ωB97M-V/C-PCM//B3LYP-D4 with no outer waters and a literature proton hydration energy gives the aqueous-phase process [Sr(H<sub>3</sub>SiO<sub>4</sub>)(H<sub>2</sub>O)<sub>6</sub>]⁺ + H<sub>2</sub>O → [Sr(H<sub>3</sub>SiO<sub>4</sub>)(OH)(H<sub>2</sub>O)<sub>6</sub>] + H⁺ (ligand, in any protonation state: silicate) (remark: the same calculation in ωB97M-V/SMD missed its lab check) a negative base-10 logarithm of the acid dissociation constant at 25 °C of 14.8. LC-ωPBE-D3(BJ)/SMD//B3LYP-D4 with no outer waters and a literature proton hydration energy predicts that the acid dissociation [Ce(C<sub>2</sub>O<sub>4</sub>)(H<sub>2</sub>O)<sub>6</sub>]²⁺ ⇌ [Ce(C<sub>2</sub>O<sub>4</sub>)(OH)(H<sub>2</sub>O)<sub>5</sub>]⁺ + H⁺ in water (ligand, in any protonation state: oxalate) (remark: the same calculation in ωB97M-V/SMD missed its lab check; the method's mean absolute error on like measurements is 4.1 log units) has a negative base-10 logarithm of the acid dissociation constant at 25 °C of -2.0. ωB97M-V/SMD//B3LYP-D4 with 12 explicit outer waters plus a DLPNO-CCSD(T) correction found without them gives the aqueous equilibrium [Sc(C6H4O2)(H2O)4]⁺ ⇌ [Sc(C6H4O2)(OH)(H2O)3] + H⁺ (ligand, in any protonation state: catecholate) (remark: the same calculation in ωB97M-V/SMD missed its lab check; the method's mean absolute error on like measurements is 1.9 log units) a negative base-10 logarithm of the acid dissociation constant at 25 °C of 7.8. r2SCAN-D4/SMD//B3LYP-D4 with 12 explicit outer waters predicts that the dissociation step [Co(C<sub>3</sub>H<sub>2</sub>O<sub>4</sub>)(H<sub>2</sub>O)<sub>4</sub>]⁺ = [Co(C<sub>3</sub>H<sub>2</sub>O<sub>4</sub>)(OH)(H<sub>2</sub>O)<sub>3</sub>] + H⁺ (aqueous) (ligand, in any protonation state: malonate) (remark: the same calculation in ωB97M-V/SMD missed its lab check; the method's mean absolute error on like measurements is 2.6 log units; a structure keeps a stray imaginary mode) has a negative base-10 logarithm of the acid dissociation constant at 25 °C of 4.4. ωB97M-V/SMD//B3LYP-D4 with 12 explicit outer waters gives H⁺ release from [Pb(C<sub>2</sub>H<sub>7</sub>NO)(H<sub>2</sub>O)<sub>3</sub>]²⁺ yielding [Pb(C<sub>2</sub>H<sub>7</sub>NO)(OH)(H<sub>2</sub>O)]⁺ + H<sub>2</sub>O in water (ligand, in any protonation state: ethanolamine) (remark: this method missed its lab check; the method's mean absolute error on like measurements is 1.6 log units; a structure keeps a stray imaginary mode) a negative base-10 logarithm of the acid dissociation constant at 25 °C of 7.0 and a standard free energy of reaction (ΔG°_r, 25 °C) of 39.8 kJ mol⁻¹. DLPNO-CCSD(T)/CBS//B3LYP-D4 plus ωB97M-V/SMD solvation with no outer waters and a literature proton hydration energy predicts that the dissociation step [Pt(HSO<sub>4</sub>)(H<sub>2</sub>O)<sub>3</sub>]⁺ = [Pt(SO<sub>4</sub>)(H<sub>2</sub>O)<sub>3</sub>] + H⁺ (aqueous) (ligand, in any protonation state: sulfate) (remark: the same calculation in ωB97M-V/SMD missed its lab check; the method's mean absolute error on like measurements is 4.4 log units) has a negative base-10 logarithm of the acid dissociation constant at 25 °C of -6.6. r2SCAN-D4/SMD//B3LYP-D4 with 12 explicit outer waters gives H⁺ release from [Ba(NH<sub>3</sub>)(H<sub>2</sub>O)<sub>8</sub>]²⁺ yielding [Ba(NH<sub>3</sub>)(OH)(H<sub>2</sub>O)<sub>5</sub>]⁺ + 2 H<sub>2</sub>O in water (remark: the same calculation in ωB97M-V/SMD missed its lab check; the method's mean absolute error on like measurements is 2.6 log units) a negative base-10 logarithm of the acid dissociation constant at 25 °C of 12.4. ωB97M-V/SMD//B3LYP-D4 with no outer waters and a literature proton hydration energy gives the loss of H⁺ from the neutral complex [Mn(C<sub>3</sub>H<sub>2</sub>O<sub>4</sub>)(H<sub>2</sub>O)<sub>4</sub>] to give [Mn(C<sub>3</sub>H<sub>2</sub>O<sub>4</sub>)(OH)(H<sub>2</sub>O)<sub>3</sub>]⁻ in water (ligand, in any protonation state: malonate) (remark: this method missed its lab check; the method's mean absolute error on like measurements is 4.1 log units) a negative base-10 logarithm of the acid dissociation constant at 25 °C of 14.4 and a standard free energy of reaction (ΔG°_r, 25 °C) of 82.1 kJ mol⁻¹. r2SCAN-D4/SMD//B3LYP-D4 with no outer waters and a literature proton hydration energy predicts that the solution-phase equilibrium [Ag(C<sub>2</sub>O<sub>4</sub>)(H<sub>2</sub>O)<sub>2</sub>]⁻ ⇌ [Ag(C<sub>2</sub>O<sub>4</sub>)(OH)]²⁻ + H<sub>2</sub>O + H⁺ in water (ligand, in any protonation state: oxalate) (remark: the same calculation in ωB97M-V/SMD missed its lab check; the method's mean absolute error on like measurements is 4.0 log units) has a negative base-10 logarithm of the acid dissociation constant at 25 °C of 10.5. ωB97M-V/SMD//B3LYP-D4 with 12 explicit outer waters plus a DLPNO-CCSD(T) correction found without them gives the aqueous equilibrium [TaO(C2HO4)(C2O4)(H2O)2] ⇌ [Ta(C2O4)2(OH)2(H2O)]⁻ + H⁺ (ligand, in any protonation state: oxalate) (remark: the same calculation in ωB97M-V/SMD missed its lab check; the method's mean absolute error on like measurements is 1.9 log units) a negative base-10 logarithm of the acid dissociation constant at 25 °C of 3.7. ωB97M-V/C-PCM//B3LYP-D4 with no outer waters and a literature proton hydration energy gives the aqueous equilibrium [Cd(C6H5O7)(H2O)5]⁻ ⇌ [Cd(C6H5O7)(OH)(H2O)]²⁻ + 3 H2O + H⁺ (ligand, in any protonation state: citrate) (remark: the same calculation in ωB97M-V/SMD missed its lab check) a negative base-10 logarithm of the acid dissociation constant at 25 °C of 10.5.